Computed values

| compound | symmetry | functional | remark | heat of formation [eV/atom] | experimental value |
|---|---|---|---|---|---|
| W2CoPt4Cu | P4/mmm | PBEsol | - | 0.03 | - |
| Pb4AsSbBr2 | P2/m, no. 10 | HSE06 | doubtful: it includes the strain energy of another functional's geometry | -0.44 | - |
| Rb2CsNbO4 | I-42m, no. 121 | SevenNet-0+D3(BJ) (machine-learned potential) | - | -2.18 | - |
| tetraphosphorus triselenide (P4Se3) | R-3m, no. 166 | r2SCAN+D3(BJ) | - | 0.10 | - |
| Mg2Cd2SSe3 | P3m1, no. 156 | MS1 | - | -1.01 | - |
| Zr2MoSn2Se10 | P3m1 | MACE-MPA-0 (machine-learned potential) | doubtful: it includes the strain energy of another functional's geometry | -0.71 | - |
| gamma-C2S | Pnma, no. 62 | PBEsol | - | -3.17 | formation enthalpy = -539 kcal/mol (γ, single crystal, 298 K) |
| MnRuNi2Al4 | P4/mmm, no. 123 | r2SCAN | - | -0.62 | - |
| Fe8Co | I4/mmm | PBEsol | - | 0.00 | - |
| Cu4CdHgCl8 | Amm2, no. 38 | PBEsol | - | -0.60 | - |
| ZnInBiTe | R3m, no. 160 | PBEsol+D3 | doubtful: it includes the strain energy of another functional's geometry | -0.08 | - |
| Sr4ZnCdSn4O2S12 | P-4 | r2SCAN | - | -1.41 | - |
| carbon diselenide (CSe2) | P63/mmc, no. 194 | RPA@r2SCAN | - | 1.64 | - |
| Pd3Au2Ga2 | C2/m | r2SCAN | - | -0.39 | - |
| Zr4RuCo | I422, no. 97 | r2SCAN | - | -0.30 | - |
| Pt5Ag | P4/mmm, no. 123 | HSE06 | - | 0.00 | - |
| Hf5IrGa2 | I4/mmm, no. 139 | r2SCAN | - | -0.40 | - |
| EuAuBi | P63/mmc, no. 194 | PBEsol | - | -0.72 | - |
| Sr2In6Si | P-3m1, no. 164 | LDA | doubtful: it includes the strain energy of another functional's geometry | -0.29 | - |
| PtAu2InBi | P3m1 | PBEsol | - | 0.05 | - |
| RuCo2CuAl4 | R-3m | LDA | - | -0.53 | - |
| Y2TiCu6 | P6/mmm | PBEsol | - | -0.07 | - |
| Cu8Ga | I4/mmm, no. 139 | optPBE-vdW | doubtful: it includes the strain energy of another functional's geometry | -0.01 | - |
| B4P3Sb | Amm2, no. 38 | r2SCAN | - | -0.16 | - |